Simulation summary

clean (110) surface of RuAl, surface Ru atom (bonded to H, 6 Al and 4 Ru, and to B of the adsorbate; 0.1 Å above the adsorbate-free surface's top heavy atom; one of 2 alike) beside intact adsorbed BH3, surface coverage 1.00 nm⁻²
functional: PBEsol ΔSCF on r2SCAN+rVV10 geometries
remark: its lab check passed, but had no case like this; partly dissociated, with a bond stretched by over 18%
ΔEB(Ru 3d5/2) relative to the substrate line: 0.33 eV